orthorhombic LaFeGa$_{2}$ [No. 63] by r²SCAN -> N(E$_{F}$) 0.51 per eV per atom
monoclinic Ba$_{2}$SnS$_{4}$ [No. 14] by r2SCAN+rVV10 -> 5p-projected electron count per Ba site in the occupied bands 6.0, occupied Ba 5p band center relative to the valence band maximum -12.05 eV, 5s-projected electron count per Sn site in the occupied bands 1.2, occupied Sn 5s band center relative to the valence band maximum -8.12 eV, 5p-projected electron count per Sn site in the occupied bands 2.1, 3p-projected electron count per S site in the occupied bands 5.0